{"formula": "4Hb-TaS2", "sg": "P63/mmc", "case": "Nb substituting for Ta (site 1 of 2), 1 in 12", "xc": "HSE06+D3(BJ)", "remark": "doubtful: it includes the strain energy of another functional's geometry", "substitution energy [eV]": 0.10}
{"formula": "ST12 Ge", "case": "Zn on a lattice site (ZnGe) (site 1 of 2), substituted fraction x = 1/48", "xc": "DFT-HSE06", "substitution energy [eV]": 1.48}
{"formula": "Mg2Pd9In", "sg": "P4/mmm", "case": "Al atom occupying an In lattice site (AlIn), substituted fraction x = 1/4", "xc": "DFT-HSE06", "substitution energy [eV]": -0.50}
{"formula": "Ir2Ni3Cu3Al8", "sg": "P4mm", "case": "Li substituting for Cu (next to 8 Al, 1 Cu and 5 Ir), 1 in 6", "xc": "DFT-r2SCAN", "substitution energy [eV]": -0.40}
{"formula": "NdCoSi3", "sg": "I4mm", "case": "Gd atom occupying a Nd lattice site (GdNd), substituted fraction x = 1/5", "xc": "PET-OMat-S (machine-learned potential)", "substitution energy [eV]": -0.07}
{"formula": "Zr5Pb3O", "sg": "P63/mcm", "case": "Cl atom occupying an O lattice site (ClO), substituted fraction x = 1/4", "xc": "SevenNet-l3i5 (machine-learned potential)", "substitution energy [eV]": 2.53}
{"formula": "ZrTaCo4", "sg": "F-43m", "case": "Ir atom occupying a Co lattice site (IrCo), substituted fraction x = 1/16", "xc": "MACE-MPA-0 (machine-learned potential)", "substitution energy [eV]": -0.62}
{"formula": "WMoSeTe3", "sg": "P3m1", "case": "Bi substituting for Mo (site 1 of 2), 1 in 6", "xc": "SevenNet-l3i5 (machine-learned potential)", "remark": "doubtful: it includes the strain energy of another functional's geometry", "substitution energy [eV]": 2.60}
{"formula": "Y3VO6", "sg": "R-3", "case": "N atom occupying an O lattice site (N_O) (site 2 of 2), substituted fraction x = 1/24", "xc": "DFT-HSE06", "remark": "doubtful: it includes the strain energy of another functional's geometry", "substitution energy [eV]": 3.80}
{"formula": "Ca2Rh3Pt", "sg": "R-3m", "case": "Ni atom occupying a Rh lattice site (NiRh), substituted fraction x = 1/12", "xc": "DFT-r2SCAN", "substitution energy [eV]": 0.23}
{"formula": "TiSn3S2Se6", "sg": "P3m1", "case": "Al atom occupying a Ti lattice site (AlTi), substituted fraction x = 1/4", "xc": "r2SCAN+rVV10", "substitution energy [eV]": 1.96}
{"formula": "BaCa2MgSe4", "sg": "Cmcm", "case": "I substituting for Se (next to 4 Ca), 1 in 16", "xc": "PET-MAD-S 1.6 (machine-learned potential)", "substitution energy [eV]": 0.44}
{"formula": "HfZrGe2As2", "sg": "P4mm", "case": "P atom occupying an As lattice site (PAs) (5-fold site), substituted fraction x = 1/8", "xc": "DFT-PBEsol", "substitution energy [eV]": -0.14}
{"formula": "stannite Cu2ZnSiTe4", "case": "Ga atom occupying a Cu lattice site (GaCu), substituted fraction x = 1/8", "xc": "DFT-HSE06", "remark": "doubtful: it includes the strain energy of another functional's geometry", "substitution energy [eV]": 2.13}
{"formula": "omega-phase Ti", "case": "Al on a lattice site (AlTi) (14-fold site), substituted fraction x = 1/36", "xc": "DFT-HSE06", "substitution energy [eV]": -0.76}
{"formula": "Ti6Ga2N", "sg": "P4/mmm", "case": "Si substituting for Ga, 1 in 8", "xc": "SOGGA", "remark": "doubtful: it includes the strain energy of another functional's geometry", "substitution energy [eV]": -0.45}
{"formula": "Nb5Ir7", "sg": "Pmm2", "case": "Fe substituting for Ir (site 5 of 5), 1 in 14", "xc": "DFT-r2SCAN", "substitution energy [eV]": 1.05}
{"formula": "CaCu2O3", "sg": "Pmmn", "case": "Zr atom occupying a Ca lattice site (ZrCa), substituted fraction x = 1/8", "xc": "SevenNet-0 (machine-learned potential)", "substitution energy [eV]": -1.93}
{"formula": "Ag3CuIn4Te8", "sg": "P-4", "case": "Sb atom occupying a Te lattice site (SbTe) (next to 1 Ag, 1 Cu and 2 In), substituted fraction x = 1/16", "xc": "PET-OMat-S (machine-learned potential)", "substitution energy [eV]": 0.91}
{"formula": "NiCu5Al2", "sg": "Fddd", "case": "Hg substituting for Al, 1 in 8", "xc": "DFT-PBEsol", "substitution energy [eV]": 1.54}
{"formula": "chalcopyrite AgGaS2", "case": "vanadium atom occupying an Ag lattice site, substituted fraction x = 1/8", "xc": "DFT-PBEsol", "substitution energy [eV]": 0.86}
{"formula": "BaRh3Ge2", "sg": "P6/mmm", "case": "Sr atom occupying a Ba lattice site (SrBa), substituted fraction x = 1/6", "xc": "optB86b-vdW", "remark": "doubtful: it includes the strain energy of another functional's geometry", "substitution energy [eV]": -0.11}
{"formula": "Ti2Si2MoC5", "sg": "P3m1", "case": "Hf atom occupying a Ti lattice site (HfTi) (site 1 of 2), substituted fraction x = 1/8", "xc": "PET-OMat-S (machine-learned potential)", "substitution energy [eV]": 0.02}
{"formula": "CoAg", "sg": "R-3m", "case": "Ru atom occupying a Co lattice site (RuCo), substituted fraction x = 1/16", "xc": "DFT-r2SCAN", "remark": "doubtful: it includes the strain energy of another functional's geometry", "substitution energy [eV]": 0.06}